DFT results

Calculations on CaNiAs in P6̄m2 with r2SCAN meta-GGA yield a ΔH_f of -0.91 eV atom⁻¹.

Calculations on Sc₃Co₂NiC₃ in Ama2 with r2SCAN meta-GGA yield a ΔH_f of -0.41 eV atom⁻¹.

With r2SCAN meta-GGA, we obtain for KNaSnSi in C2/c a ΔH_f of -0.16 eV atom⁻¹.

Calculations on LiMgTiRuO₆ in R3 with r2SCAN meta-GGA yield a ΔH_f of -2.32 eV atom⁻¹.

Calculations on PrMgIrSn in F4̄3m with r2SCAN meta-GGA yield a ΔH_f of -0.46 eV atom⁻¹.

With r2SCAN+rVV10, we obtain for Cs₂SrICl₃ in P4/nmm a ΔH_f of -2.42 eV atom⁻¹.

With r2SCAN meta-GGA, we obtain for K2PdI4 in P4/mmm a ΔH_f of -1.08 eV atom⁻¹.

Calculations on Hg₄TeI₂ in C2 with rev-vdW-DF2 yield a ΔH_f of -0.12 eV atom⁻¹.

Calculations on Au₄Ti₅N₄ in R3̄m with r2SCAN meta-GGA yield a ΔH_f of -1.29 eV atom⁻¹.

With r2SCAN+U, we obtain for K₂Mn₂HF₅ in P4/mmm a ΔH_f of -2.56 eV atom⁻¹.

With r2SCAN+U, we obtain for Li₂FeSiO₄ (lithium iron silicate) in I4̄ a ΔH_f of -2.46 eV atom⁻¹.

Calculations on BaRh₂GeSb in I4mm with r2SCAN meta-GGA yield a ΔH_f of -0.80 eV atom⁻¹.